Compound, Symmetry, Method, ε2 at 0.5 eV excluding the intraband (Drude) term, ε2 at 0.75 eV excluding the intraband (Drude) term, ε2 at 1 eV excluding the intraband (Drude) term, ε2 at 1.25 eV excluding the intraband (Drude) term, ε2 at 1.5 eV excluding the intraband (Drude) term, ε2 at 2 eV excluding the intraband (Drude) term
Ga2In3, "P4/mbm, no. 127", r2SCAN meta-GGA, 216, 161, 91, 50, 34, 18